First-principles data

## InGaZnO4, O recoil, layered, Ga/Zn ordering, b < a < c, PKA with 2 Ga and 2 Zn nearest neighbours, 182 atoms at 0 K, fired in the [1 -0.3 -0.75] direction, 42° from the closest bond, track passing 0.3 Å from the O atom 2.6 Å ahead, one simulation of a 24.8 eV kick
r2SCAN molecular dynamics results
final N_vac(Ga): 0.00
final N_vac(In): 0.00
final N_vac(O): 1
final N_vac(Zn): 0.00
number of displaced atoms remaining (interstitial, off-site or antisite): 2
number of replacement atoms (excluding antisites): 0.00

## GaN (P63mc), Ga recoil, wurtzite, knock-on atom bonded to 4 N, 192-atom cell, 0 K, recoil along [-0.52 1 -0.48 0.13] (41° from a bond direction), path passing 0.5 Å from the Ga atom 3.2 Å ahead, one 46.9 eV trajectory
r2SCAN molecular dynamics results
final N_vac(Ga): 1
final N_vac(N): 1
number of displaced atoms remaining (interstitial, off-site or antisite): 3
number of replacement atoms (excluding antisites): 2
final displacement of the primary knock-on atom: 2.9 angstrom

## GaP (F-43m), P recoil, PKA bonded to 4 Ga, 144-atom supercell, T = 0 K, recoil about 3° off [100] and 52° from the direction to a bonded neighbor, impact parameter 1.8 Å with the Ga atom 4.2 Å ahead, single trajectory at a PKA energy of 13.1 eV
r2SCAN molecular dynamics results
final N_vac(Ga): 0.00
final N_vac(P): 1
number of displaced atoms remaining (interstitial, off-site or antisite): 3
number of replacement atoms (excluding antisites): 0.00
final displacement of the primary knock-on atom: 4.2 angstrom